DFT results

According to WC, AgAu3Cd2O8 (P-1) (remark: doubtful: it includes the strain energy of another functional's geometry) has an enthalpy of mixing ΔH_mix from the I41/a end members Ag₂CdO₄ and Au₂CdO₄ of -3.251 meV per atom.
At the WC level, AgAuCdO₄ (P1̄, triclinic) (remark: doubtful: it includes the strain energy of another functional's geometry) shows an enthalpy of mixing ΔH_mix from the I41/a end members Ag₂CdO₄ and Au₂CdO₄ of -4.280 meV per atom.